Computed values

formula, case, functional, remark, result
gas-phase dissociative ionization e⁻ + W(OMe)2 → W(OMe) + OCH3⁺ (rearranged) + 2 e⁻, -, ωB97M-V//ωB97X-D3(BJ), not checked against measurements; a ground state's spin is unsure, thermodynamic energy threshold E_thr at 0 K 12.34 eV
Σ = 17 symmetrical [1-10] tilt boundary on the (334) plane in f.c.c. aluminum, -, DFT (PBEsol), not checked against measurements, ideal work of separation 1.65 J/m²
amorphous oxide with a metal composition of In:Ga:Zn = 1:4:1, "O atom (neighbours Ga at 1.84 Å (which has 5 O), Ga at 2.09 Å (6 O), In at 2.20 Å (5 O), Ga at 2.25 Å (4 O); 2.43 Å from the defect) at an O vacancy (charge 0; the missing O was bonded to 3 Ga; nearest metals Ga at 1.5 Å, Ga at 1.7 Å, Ga at 2.3 Å, Ga at 3.1 Å and Zn at 3.1 Å)", r2SCAN meta-GGA, not checked against measurements; a learned potential made the glass; with the core hole its sign may differ, initial-state oxygen 1s core-electron binding energy minus its mean value in the film without defects 0.07 eV; initial-state O 1s core-level binding energy shift relative to the same atom in the defect-free structure 0.55 eV
Cl on O's site in amorphous InGaZnO4, "at an O site originally bonded to Ga at 1.82 Å, Zn at 2.01 Å, In at 2.11 Å", HISS, "a learned potential made the glass; not checked against measurements; one site in one model; the ion has left its site, so it's more like an interstitial near a neutral vacancy", (+/−) thermodynamic transition level below the conduction band edge -0.28 eV